Calculated properties

KCaClBr2 [Cmcm], (110) surface, 12.1 Å film
functional: HISS+SOC
calculated bandgap: 5.69 eV

Pt5S8Se2 [P-3m1], antimony on the selenium site (Sb_{Se}), on 1 of 6 sublattice sites
functional: PET-OMat-S+D3(BJ) (machine-learned potential)
substitutional energy: 0.46 eV